First-principles data

Formula  Symmetry  System  Functional  Computed band-gap energy [eV]
tetragonal YCrRh₆  P4/mmm, tetragonal  -  SCAN  0.00
rock salt lead polonide  -  -  r²SCAN  0.64
tetragonal SrCu₂Se₄  I4₁/a, tetragonal  +3.6% isotropic strain within the (001) plane  HSE  0.00
monoclinic Ca₂BiNbO₆  C2/m, monoclinic  uniaxially strained by -3% along [010], zero transverse strain  r²SCAN  2.21